Q: What does r2SCAN give for rhombohedral V₃Mn₃RuGa intermetallic (R-3m, rhombohedral)?
A: The volume is 13 Å³ per atom.

Q: What does r2SCAN give for monoclinic Fe₃Ni₂Cu₃ intermetallic (P2/m, monoclinic)?
A: The volume is 11 Å³ per atom.